DFT results

We ran DFT (PBEsol) on substitutional erbium on the strontium site in SrSiO3 [Pm-3m] (1 out of 8) and found that its a-axis lattice constant is 3.656 Å, its average distance from the impurity site to the 12 nearest atoms is 2.551 Å and its change in cell volume per atom is 0.334 %. We ran hybrid DFT (HSE06) on a neutral Ga-on-In antisite (site 2 of 2) in Sc3In3Ga2N8 [C2/m] (48-atom cell, from the pure elements) (remark: doubtful: it includes the strain energy of another functional's geometry) and found that its ΔEf is -0.6 eV. When substitutional sulfur on the oxygen site in La4Cu2O [I4/mmm] (1 out of 5) is calculated with DFT (r2SCAN), the a-axis lattice constant is 5.096 Å, the c lattice constant is 14.31 Å, the average distance from the impurity site to the 6 nearest atoms is 2.783 Å and the change in cell volume per atom is 3.827 %. When Mg4Ag2InGaS8 [Amm2] is calculated with mTASK, the electron effective mass is 0.34 mₑ. When Al4Ga2AsP5 [P1] is calculated with WC, the median photon energy hν for optical transitions is 4.431 eV and the enthalpy of mixing ΔH_mix from the R3 end members Ga6AsP5 and Al6AsP5 is 3.070 meV per atom. We ran hybrid DFT (HSE06) on Rh2BiPS2 [P2_1] and found that its E_form is -0.7 eV per atom. When the (100) surface of GdPt2Ge2 [P4/nmm] (4.3 Å film) is calculated with hybrid DFT (HSE06) (remark: doubtful: it includes the strain energy of another functional's geometry), the surface energy σ is 1.1 J/m2. We ran DFT (PBEsol) on BaCu2GaS4(1 0 0) [I-42m] (film thickness 9.5 Å) (remark: doubtful: the cell's symmetry or starting geometry may have kept it from a lower structure) and found that its E_vac − EF is 5.3 eV. We ran DFT (r2SCAN) on the (100) surface of Ti2Ga5 [P4/mbm] (13.6 Å film) and found that its surface energy σ is 1.6 J/m2. When EuCo2Si2 [I4/mmm] is calculated with DFT (r2SCAN), the net magnetization is 1.4 μB per atom. When substitutional gallium on the aluminum site (next to 12 Al) in Cu2Al5 [R-3m] (1 out of 35) is calculated with DFT (PBEsol), the density of states N(E) averaged over approximately EF ± 0.4 eV is 0.352 states/eV per atom. We ran SOGGA11 on substitutional gallium on the zinc site (site 1 of 2) in MgHgZn2Te4 [I-4] (1 out of 8) (remark: doubtful) and found that its net magnetic moment of the simulation cell (spin only) is 0.234 Bohr magnetons and its largest on-site spin moment is 0.043 Bohr magnetons. When substitutional arsenic on the selenium site (site 5 of 6) in Cd2Zn2Se3Te [Pm] (1 out of 12) is calculated with r²SCAN+D3(BJ)-ATM (remark: doubtful), the net magnetic moment of the simulation cell (spin only) is 0.333 Bohr magnetons and the largest on-site spin moment is 0.109 Bohr magnetons. When substitutional iron on the antimony site (next to 3 Se and 3 Te) in Sb2Se2Te [R3m] (1 out of 14) is calculated with r²SCAN+rVV10, the net magnetic moment of the simulation cell (spin only) is 5 Bohr magnetons and the largest on-site spin moment is 3.701 Bohr magnetons. We ran DFT (r2SCAN) on Mg2HfPb [P4/mmm] and found that its volume is 22 A^3/atom. When substitutional molybdenum on the iron site in Co2FeAl [Fm-3m] (1 out of 8) is calculated with hybrid DFT (HSE06), the density of states N(E) averaged over approximately EF ± 0.4 eV is 0.295 states/eV per atom, the degree of spin polarisation around EF is 2.02 %, the net magnetic moment of the simulation cell (spin only) is 38.01 Bohr magnetons and the largest on-site spin moment is 3.217 Bohr magnetons. When a (100)-oriented slab of Rh3Pt7 (slab thickness ca. 14 Å, Miller indices {110} in the underlying cubic lattice, Pd substitution at the outermost Pt positions) is calculated with DFT (r2SCAN), the E_vac − EF is 4.6 eV. When a sheet of ScTaO4 [P2/m] (1 layer) is calculated with DFT (PBEsol), the EA is 4.6 eV. We ran DFT-LDA on substitutional hafnium on the tellurium site in β-TeO3 (1 out of 8) and found that its net magnetic moment of the simulation cell (spin only) is 2 Bohr magnetons and its largest on-site spin moment is 0.120 Bohr magnetons. When BaCuSb(11-20) [P6_3/mmc] (film thickness 9.1 Å) is calculated with PET-OMat-S (machine-learned potential), the surface energy σ is 0.6 J/m2. When a neutral Au-on-Sc antisite (14-fold site) in MgSc3Au2 [P4/mmm] (54-atom cell, from the pure elements) is calculated with SevenNet-0 (machine-learned potential), the ΔEf is 0.1 eV. We ran r²SCAN+rVV10 on the (10-10) surface of MgCuP [P-62m] (10.9 Å film) (remark: doubtful) and found that its E_vac − EF is 3.0 eV. When a neutral nitrogen vacancy defect in Sc2NS [P6_3/mmc] (32 atoms per supercell) is calculated with DFT (PBEsol), the density of states N(E) averaged over approximately EF ± 0.4 eV is 0.398 states/eV per atom. When TaIrRhZn [I-4m2] is calculated with hybrid DFT (HSE06), the E_form is -0.8 eV per atom.